First-principles data

According to r2SCAN+rVV10, RhICl2 (space group C2/m) has a theoretical direct gap Eg^dir of 1.29 eV and a theoretical E_gap with SO coupling of 1.13 eV.

At the HSE level, Sr2CmO4 (space group Pbam) shows a theoretical direct gap Eg^dir of 1.93 eV.

At the HSE level, KRb₃S₂ (space group P4̄m2, No. 115) shows a theoretical direct gap Eg^dir of 3.05 eV and a theoretical E_gap with SO coupling of 2.98 eV.

At the GW (G₀W₀@r2SCAN) level, Hg3ZnS4 (space group P-43m) shows a theoretical direct gap Eg^dir of 0.93 eV, a Z_VBM of 0.70, a Z factor at the conduction band edge of 0.74, a theoretical E_gap with SO coupling of 0.90 eV and a theoretical Eg^dir (with SOC) of 0.90 eV.

At the HSE level, ZrNiLa₂S₅ (space group Cmc2₁, No. 36) shows a theoretical direct gap Eg^dir of 0.47 eV, a theoretical E_gap with SO coupling of 0.48 eV and a theoretical Eg^dir (with SOC) of 0.48 eV.

According to HSE, Rb3Ho3HfS8 (space group R-3m) (remark: 4f levels left out) has a theoretical direct gap Eg^dir of 2.85 eV, a theoretical E_gap with SO coupling of 2.78 eV and a theoretical Eg^dir (with SOC) of 2.78 eV.

At the r²SCAN level, HfNa₂TeO₆ (space group R3̄, No. 148) shows a theoretical direct gap Eg^dir of 3.84 eV and a theoretical E_gap with SO coupling of 3.73 eV.

At the HSE level, InLiAs (space group P3̄m1, No. 164) shows a theoretical direct gap Eg^dir of 0.44 eV, a theoretical E_gap with SO coupling of 0.42 eV and a theoretical Eg^dir (with SOC) of 0.42 eV.